According to MACE-MPA-0 (machine-learned potential), a Hf dopant on a Sc site in Co3FeSc2 (R-3m) (1 in 8) has a ΔE_sub of -0.10 eV.
According to GGA-PBEsol, Hf substituting for Ti in TiVAl2 (P4/mmm) (1 in 9) has a ΔE_sub of 0.32 eV.
According to rev-vdW-DF2, a F dopant on a S site (site 7 of 7) in ReS7SeW3 (P3m1) (1 in 21) (remark: doubtful: it includes the strain energy of another functional's geometry) has a ΔE_sub of 0.20 eV.
According to r²SCAN, a P dopant on a Li site in FeLa2LiO6 (R-3) (1 in 4) (remark: not the ground state; doubtful: the run may have ended in a false, metastable or unconverged electronic or spin state) has a ΔE_sub of -2.38 eV.
At the r2SCAN+rVV10 level, a Re dopant on a Si site (site 1 of 2) in O2Si (C2/c) (1 in 18) shows a ΔE_sub of 7.88 eV.
At the HSE level, an Y dopant on a Sr site (12-fold site) in O7Sr2Ta2 (Cmcm) (1 in 8) shows a ΔE_sub of 0.88 eV.
According to DFT-LDA, a Na dopant on a Mo site in delta1-MoN (1 in 27) (remark: doubtful: it includes the strain energy of another functional's geometry) has a ΔE_sub of -0.32 eV.
According to r²SCAN, a Ta dopant on a Zr site in Ir2Zr (I41/amd) (1 in 8) has a ΔE_sub of 0.33 eV.
According to PET-OMat-S (machine-learned potential), a Mg dopant on a Zn site (site 3 of 3) in Ca2SrZn9 (C2/m) (1 in 27) has a ΔE_sub of 0.22 eV.
According to WC, an Al dopant on a Si site in Cs2H6Si (Fm-3m) (1 in 8) (remark: doubtful: it includes the strain energy of another functional's geometry) has a ΔE_sub of 1.89 eV.
According to GGA-PBEsol, a Br dopant on a Cl site in a sheet of ClOTl (1 in 8) has a ΔE_sub of 0.14 eV.
According to r2SCAN+SOC, In substituting for Zn (next to 12 Zn) in PdZn7 (Fm-3m) (1 in 28) (remark: doubtful: it includes the strain energy of another functional's geometry) has a ΔE_sub of 0.87 eV.
According to HSE, a Mg dopant on a Pd site in C11b PdTi2 (1 in 9) (remark: doubtful) has a ΔE_sub of 2.01 eV.
According to optPBE-vdW, S substituting for Se (site 4 of 4) in W3ReSe8 (Imm2) (1 in 16) (remark: doubtful: it includes the strain energy of another functional's geometry) has a ΔE_sub of -0.67 eV.
At the HSE level, a Zr dopant on a Ta site (site 1 of 4) in Mo3Ta5 (I4mm) (1 in 20) (remark: doubtful: it includes the strain energy of another functional's geometry) shows a ΔE_sub of 0.81 eV.
At the SOGGA level, a Zr dopant on a Pt site in cooperite (PtS) (1 in 16) shows a ΔE_sub of -1.11 eV.
At the PET-OMAD-S (machine-learned potential) level, P substituting for Se (next to 3 Sb) in Ge2Sb4Se3Te5 (Cm) (1 in 9) (remark: doubtful: it includes the strain energy of another functional's geometry) shows a ΔE_sub of 0.71 eV.
According to GGA-PBEsol, an O dopant on a N site in La3NZn (R-3c) (1 in 6) has a ΔE_sub of -2.91 eV.
At the mBEEF level, a Mo dopant on a Nb site (6-fold site) in B2Nb3 (P4/mbm) (1 in 18) (remark: doubtful: it includes the strain energy of another functional's geometry) shows a ΔE_sub of 0.42 eV.
According to r²SCAN, a Br dopant on a Te site (next to 2 Hg and 2 Zn) in HgTe4Zn3 (Pmm2) (1 in 16) (remark: doubtful) has a ΔE_sub of 0.26 eV.
According to r2SCAN+SOC, Nb substituting for Sc (next to 6 Ag, 2 Bi and 6 Sc) in Sc6Ag5Bi (C2/m) (1 in 12) (remark: doubtful: it includes the strain energy of another functional's geometry) has a ΔE_sub of 1.70 eV.
According to GGA-PBEsol, a Pd dopant on a Cu site (next to 4 Ag and 8 Al) in AgAl12Cu3 (Fmmm) (1 in 6) (remark: doubtful: it relaxed to a cell whose proportions differ from the given one's by over 8%) has a ΔE_sub of -1.33 eV.
According to SevenNet-l3i5 (machine-learned potential), Ir substituting for Be in zinc-blende BeS (F-43m) (1 in 27) has a ΔE_sub of 3.65 eV.
According to GGA-PBEsol, a Fe dopant on a Ni site in shandite-type In2Ni3Se2 (1 in 12) has a ΔE_sub of 0.55 eV.